First-principles data

## Os3Ti4CrSr6K2O24 (R-3m, rhombohedral)
r²SCAN+U, by a search for non-collinear orders results
net magnetisation with non-collinear spins allowed: 2.45 μB per formula unit

## ThFe12O20 (F23, cubic)
r²SCAN, by a search for non-collinear orders results
net magnetisation with non-collinear spins allowed: 0.00 μB per formula unit

## RhSc3FeCu3O9 (P3m1, trigonal)
r²SCAN+U, by a search for non-collinear orders results
net magnetisation with non-collinear spins allowed: 0.00 μB per formula unit

## ZrTcO4 (I41md)
r²SCAN, by a search for non-collinear orders results
net magnetisation with non-collinear spins allowed: 0.00 μB per formula unit

## PdMn2 (Cmcm, orthorhombic)
r²SCAN, by a search for non-collinear orders results
net magnetisation with non-collinear spins allowed: 0.00 μB per formula unit

## Ir2InO6 (P2_1/m, monoclinic)
r²SCAN, by a search for non-collinear orders results
net magnetisation with non-collinear spins allowed: 0.00 μB per formula unit

## Mo2O5 (C2/c, monoclinic)
r²SCAN+U, by a search for non-collinear orders results
net magnetisation with non-collinear spins allowed: 1.00 μB per formula unit

## Mn3MoSm2Ge4 (P-4m2, tetragonal)
r²SCAN, by a search for non-collinear orders results
remark: 4f moments left out
net magnetisation with non-collinear spins allowed: 4.03 μB per formula unit

## MoTaLaNaO6 (P2_1, monoclinic)
r²SCAN, by a search for non-collinear orders results
net magnetisation with non-collinear spins allowed: 0.00 μB per formula unit

## Rh5AlFeCu5O13 (P3m1, trigonal)
r²SCAN+U, by a search for non-collinear orders results
net magnetisation with non-collinear spins allowed: 0.00 μB per formula unit

## AlScMnO4 (R3m, rhombohedral)
r²SCAN+U, by a search for non-collinear orders results
net magnetisation with non-collinear spins allowed: 0.00 μB per formula unit

## Mo3Fe4O14 (I-42m, tetragonal)
r²SCAN+U, by a search for non-collinear orders results
net magnetisation with non-collinear spins allowed: 4.98 μB per formula unit